Crystal & Symmetry & System & Method & Remark & Result \\
\hline
Ruddlesden–Popper Sr$_{4}$Cr$_{3}$O$_{10}$ & - & - & DFT (PBEsol) & not the ground state & density of electronic states g(E) within roughly 0.4 eV on either side of the Fermi level 0.469 states/eV per atom; spin polarization P close to the Fermi level 85.85 %; largest atomic spin magnetic moment 1.820 μ_B \\
GeSc$_{2}$S$_{4}$ & Cccm & - & r2SCAN meta-GGA & - & mass density 3.327 g cm⁻³; mean nearest-neighbour distance 2.570 Å; a-axis length 7.488 Å; cell length b 10.49 Å; unit cell dimension c 7.391 Å \\
A15 niobium-tin & - & - & DFT (PBEsol) & - & density of electronic states g(E) within roughly 0.2 eV on either side of the Fermi level 1.490 states/eV per atom \\
MgCd$_{2}$Zn$_{3}$Te$_{6}$ & Pmm2 & - & DFT (PBEsol) & - & bulk modulus B$_{0}$ 44 GPa \\
La$_{4}$Sc$_{4}$Ge$_{4}$CN & Cmmm & - & WC & - & density of electronic states g(E) within roughly 0.4 eV on either side of the Fermi level 0.508 states/eV per atom \\
Ni$_{8}$CuRhAl$_{10}$ & I4/mmm & +1.5% (001) biaxial strain & BEEF-vdW & - & density of electronic states g(E) within roughly 0.4 eV on either side of the Fermi level 0.418 states/eV per atom \\
zinc hexafluorotitanate & Fm$\bar{3}$m & - & r2SCAN meta-GGA & - & formation energy per atom -3.28 eV/atom \\
Be$_{5}$Fe & F$\bar{4}$3m & AFM stacking of FM (111) layers & mTASK & - & total magnetic moment per atom 0.00 Bohr magnetons per atom \\
In$_{2}$ZnSiO$_{4}$ & C2/m & +4.5% (001) biaxial strain & DFT (PBEsol) & - & mean atomic volume 12.9 Å³/atom \\
K$_{2}$PdHg$_{2}$Cl$_{8}$ & C2/m & -1.5% (100) biaxial strain & DFT (PBEsol) & - & mean atomic volume 25.7 Å³/atom \\
C$_{6}$H$_{16}$ClN & P31c & external pressure of 0.5 GPa & rVV10 & - & min. optical phonon freq. at Γ (imag. as negative) 54.02 cm^-1 \\
Y$_{2}$SO$_{6}$ & I$\bar{4}$2m & - & MACE-MPA-0 (machine-learned potential) & - & modulus of rigidity (Hill average) 35.17 GPa; VRH-averaged elastic modulus E 96.49 GPa; elastic stiffness constant C$_{11}$ 185.9 GPa; elastic stiffness constant C$_{12}$ 97.83 GPa; elastic stiffness constant C$_{13}$ 87.94 GPa; elastic stiffness constant C$_{33}$ 209.9 GPa \\